LAK on r2SCAN geometries predicts that an O atom (bonded to 3 In; to 4 In without the defect; 2.87 Å from the defect) at interstitial H (charge -1; as a hydroxyl; nearest metals Ga at 2.5 Å, In at 2.6 Å, In at 2.9 Å, Ga at 3.0 Å and In at 3.1 Å) in amorphous indium-gallium oxide (3:1 In:Ga) (remark: such values missed their lab check; a learned potential made the glass; metals trap two of the electrons, and in HSE06 such forms are almost never as stable as charge +1) has an electric quadrupole coupling constant C_Q of the O-17 nucleus of 4.36 MHz. r2SCAN predicts that an O atom (bonded to 2 In and 1 Ga; 2.37 Å from the defect) at interstitial H (charge -1; as H on metal; nearest metals In at 1.8 Å, Ga at 1.8 Å, In at 3.1 Å, Ga at 3.1 Å and In at 3.4 Å) in amorphous InGaZnO_x (In/Ga/Zn molar ratio 3/1/1) (remark: such values missed their lab check; a learned potential made the glass; usually not the lowest form at this charge) has an electric quadrupole coupling constant C_Q of the O-17 nucleus of 5.59 MHz and an electric field gradient asymmetry parameter of 0.56. LAK on r2SCAN geometries gives an O atom (bonded to 3 Ga at 1.84 to 1.90 Å) in amorphous Ga2O3 (defect-free, quenched sample 3) (remark: such values missed their lab check; a learned potential made the glass) an electric quadrupole coupling constant C_Q of the O-17 nucleus of 4.93 MHz. r2SCAN predicts that an O atom (bonded to 2 In and 1 Zn; to 3 In without the defect; 3.43 Å from the defect) at an O vacancy holding two H (charge 0; as two H on metals; the missing O was bonded to 1 In, 1 Ga and 1 Zn; nearest metals Ga at 1.8 Å, Zn at 2.2 Å, In at 2.3 Å, Zn at 2.8 Å and Ga at 3.6 Å) in InGaZnO₄ (amorphous) (remark: such values missed their lab check; a learned potential made the glass; includes a lasting rearrangement of the glass) has an electric quadrupole coupling constant C_Q of the O-17 nucleus of 5.56 MHz and an electric field gradient asymmetry parameter of 0.25. r2SCAN predicts that an O atom (bonded to 1 In, 1 Ga and 2 Zn at 1.85 to 2.11 Å) in amorphous InGaZnO_x (In/Ga/Zn molar ratio 5/1/6) (pristine, quenched model 4) (remark: such values missed their lab check; a learned potential made the glass) has an electric quadrupole coupling constant C_Q of the O-17 nucleus of 2.89 MHz and an electric field gradient asymmetry parameter of 0.73. r2SCAN with semicore states predicts that an O atom (bonded to 4 Zn at 1.93 to 2.01 Å) in amorphous indium-zinc oxide (1:5 In:Zn) (pristine, quenched model 1) (remark: such values missed their lab check; a learned potential made the glass) has an electric quadrupole coupling constant C_Q of the O-17 nucleus of -1.58 MHz. r2SCAN with semicore states gives an O atom (bonded to 2 In, 1 Ga and 1 Zn at 1.81 to 2.32 Å) in amorphous InGaZnO_x (In/Ga/Zn molar ratio 3/1/2) (pristine, quenched model 7) (remark: such values missed their lab check; a learned potential made the glass) an electric quadrupole coupling constant C_Q of the O-17 nucleus of -3.38 MHz. HSE06 on r2SCAN geometries predicts that an O atom (bonded to 3 In; 3.59 Å from the defect) at an O vacancy (charge 0; the missing O was bonded to 3 In; nearest metals In at 1.7 Å, In at 2.1 Å, In at 2.1 Å, In at 3.1 Å and In at 3.6 Å) in amorphous InGaZnO_x (In/Ga/Zn molar ratio 10/1/1) (remark: such values missed their lab check; a learned potential made the glass) has an electric quadrupole coupling constant C_Q of the O-17 nucleus of 3.98 MHz. LAK on r2SCAN geometries gives an O atom (bonded to 2 In, 1 Ga and 1 Zn; 3.63 Å from the defect) at an O vacancy holding one H (charge -1; as H on metal; the missing O was bonded to 2 In and 2 Zn; nearest metals Zn at 1.9 Å, In at 1.9 Å, Zn at 2.3 Å, In at 2.6 Å and Zn at 3.7 Å) in amorphous In-Ga-Zn oxide (In:Ga:Zn = 2:1:3) (remark: such values missed their lab check; a learned potential made the glass; it may ionize in a larger cell; metals trap two of the electrons, and in HSE06 such forms are almost never as stable as charge +1; the sign means little, as η is near 1) an electric quadrupole coupling constant C_Q of the O-17 nucleus of -1.81 MHz. LAK on r2SCAN geometries gives an O atom (bonded to 2 Ga and 1 Zn; 3.38 Å from the defect) at an O vacancy holding two H (charge 0; as two H on metals; the missing O was bonded to 1 In, 1 Ga and 2 Zn; nearest metals Ga at 1.8 Å, Zn at 1.8 Å, Zn at 2.5 Å, In at 2.9 Å and Zn at 3.5 Å) in amorphous InGaZnO_x (In/Ga/Zn molar ratio 1/3/6) (remark: such values missed their lab check; a learned potential made the glass; includes a lasting rearrangement of the glass) an electric quadrupole coupling constant C_Q of the O-17 nucleus of 4.59 MHz. LAK on r2SCAN geometries gives an O atom (bonded to 3 Ga and 1 Zn at 1.93 to 2.10 Å) in amorphous In-Ga-Zn oxide (In:Ga:Zn = 1:4:1) (defect-free, quenched sample 2) (remark: such values missed their lab check; a learned potential made the glass) an electric quadrupole coupling constant C_Q of the O-17 nucleus of 2.52 MHz. HSE06 on r2SCAN geometries predicts that an O atom (bonded to 3 In and 1 Zn; 3.47 Å from the defect) at interstitial H (charge -1; as H on metal; nearest metals Zn at 1.8 Å, In at 1.8 Å, In at 2.8 Å, Ga at 2.9 Å and In at 3.0 Å) in amorphous In-Ga-Zn oxide (In:Ga:Zn = 4:1:1) (remark: such values missed their lab check; a learned potential made the glass; usually not the lowest form at this charge) has an electric quadrupole coupling constant C_Q of the O-17 nucleus of 2.26 MHz. r2SCAN predicts that an O atom (bonded to 3 In; 3.44 Å from the defect) at an O vacancy (charge +2; the missing O was bonded to 3 In and 1 Zn; nearest metals Zn at 2.1 Å, In at 2.2 Å, In at 2.5 Å, In at 2.7 Å and Zn at 3.4 Å) in amorphous indium-zinc oxide (1:1 In:Zn) (remark: such values missed their lab check; a learned potential made the glass) has an electric quadrupole coupling constant C_Q of the O-17 nucleus of -2.63 MHz and an electric field gradient asymmetry parameter of 0.51. r2SCAN predicts that an O atom (bonded to 3 In; 3.66 Å from the defect) at an O vacancy holding one H (charge -1; as H on metal; the missing O was bonded to 1 In, 1 Ga and 1 Zn; nearest metals Zn at 1.8 Å, In at 1.8 Å, In at 2.8 Å, In at 2.9 Å and Ga at 3.1 Å) in amorphous InGaZnO_x (In/Ga/Zn molar ratio 4/2/3) (remark: such values missed their lab check; a learned potential made the glass; metals trap two of the electrons, and in HSE06 such forms are almost never as stable as charge +1; the sign means little, as η is near 1) has an electric quadrupole coupling constant C_Q of the O-17 nucleus of -4.08 MHz and an electric field gradient asymmetry parameter of 0.97. r2SCAN predicts that an O atom (bonded to 1 Ga and 2 Zn; 3.83 Å from the defect) at an O vacancy holding two H (charge +2; as one H on metal and a hydroxyl; the missing O was bonded to 2 Ga and 1 Zn; nearest metals Ga at 1.4 Å, Zn at 1.9 Å, Ga at 2.3 Å, Zn at 3.6 Å and Zn at 3.6 Å) in amorphous Ga-Zn oxide (Ga:Zn = 1:5) (remark: such values missed their lab check; a learned potential made the glass; includes a lasting rearrangement of the glass) has an electric quadrupole coupling constant C_Q of the O-17 nucleus of 5.09 MHz and an electric field gradient asymmetry parameter of 0.24. HSE06 on r2SCAN geometries predicts that an O atom (bonded to 3 In; 3.52 Å from the defect) at an O vacancy (charge +2; the missing O was bonded to 3 In; nearest metals In at 2.1 Å, In at 2.1 Å, In at 2.3 Å, In at 3.5 Å and In at 3.6 Å) in In₂O₃ (amorphous) (remark: such values missed their lab check; a learned potential made the glass; includes a lasting rearrangement of the glass) has an electric quadrupole coupling constant C_Q of the O-17 nucleus of 4.90 MHz. HSE06 on r2SCAN geometries predicts that an O atom (bonded to 2 In, 1 Ga and 1 Zn; 2.95 Å from the defect) at an O vacancy (charge +2; the missing O was bonded to 2 In and 1 Zn; nearest metals Zn at 2.2 Å, In at 2.3 Å, In at 2.7 Å, Zn at 3.2 Å and In at 3.3 Å) in amorphous InGaZnO_x (In/Ga/Zn molar ratio 5/1/3) (remark: such values missed their lab check; a learned potential made the glass) has an electric quadrupole coupling constant C_Q of the O-17 nucleus of 3.09 MHz. HSE06 on r2SCAN geometries gives an O atom (bonded to 2 In, 1 Ga and 1 Zn; 2.75 Å from the defect) at an O vacancy (charge 0; the missing O was bonded to 1 In and 2 Ga; nearest metals Ga at 1.6 Å, Ga at 1.6 Å, In at 2.7 Å, Ga at 3.2 Å and Zn at 3.3 Å) in amorphous In-Ga-Zn oxide (In:Ga:Zn = 2:1:2) (remark: such values missed their lab check; a learned potential made the glass) an electric quadrupole coupling constant C_Q of the O-17 nucleus of -2.05 MHz. LAK on r2SCAN geometries predicts that an O atom (bonded to 3 Ga; 2.38 Å from the defect) (the higher in coupling of 2 such) at interstitial H (charge -1; as a hydroxyl; nearest metals Ga at 2.4 Å, Zn at 2.4 Å, Ga at 2.7 Å, Ga at 2.8 Å and Ga at 2.8 Å) in amorphous gallium-zinc oxide (1:1 Ga:Zn) (remark: such values missed their lab check; a learned potential made the glass; metals trap two of the electrons, and in HSE06 such forms are almost never as stable as charge +1; includes a lasting rearrangement of the glass) has an electric quadrupole coupling constant C_Q of the O-17 nucleus of 5.50 MHz. HSE06 on r2SCAN geometries gives an O atom (bonded to 1 In, 1 Ga and 1 Zn; 3.82 Å from the defect) at interstitial H (charge -1; as a hydroxyl; nearest metals In at 2.6 Å, In at 2.6 Å, Ga at 2.6 Å, In at 3.0 Å and In at 3.1 Å) in amorphous InGaZnO_x (In/Ga/Zn molar ratio 2/1/1) (remark: such values missed their lab check; a learned potential made the glass; it may ionize in a larger cell; metals trap two of the electrons, and in HSE06 such forms are almost never as stable as charge +1; includes a lasting rearrangement of the glass) an electric quadrupole coupling constant C_Q of the O-17 nucleus of 5.67 MHz. HSE06 on r2SCAN geometries predicts that an O atom (bonded to 4 Zn at 1.91 to 2.15 Å) in amorphous gallium-zinc oxide (1:2 Ga:Zn) (pristine, quenched model 2) (remark: such values missed their lab check; a learned potential made the glass) has an electric quadrupole coupling constant C_Q of the O-17 nucleus of 3.94 MHz. r2SCAN gives an O atom (bonded to 3 Ga; 2.72 Å from the defect) at interstitial H (charge +1; as a hydroxyl; nearest metals Ga at 2.3 Å, Zn at 2.4 Å, Ga at 3.3 Å, Zn at 3.3 Å and Zn at 3.4 Å) in amorphous InGaZnO_x (In/Ga/Zn molar ratio 1/3/2) (remark: such values missed their lab check; a learned potential made the glass) an electric quadrupole coupling constant C_Q of the O-17 nucleus of 5.72 MHz and an electric field gradient asymmetry parameter of 0.17.